Calculated properties

Calculations on SrSnBr₄ in C2/m with strained cells' stresses (r2SCAN+rVV10) yield a longitudinal modulus M passed to AMSET of 25 GPa.
With HSEsol, we obtain for Mg₂HgSe₃ in Cmc2₁ a formation energy per atom of -1.04 eV atom⁻¹.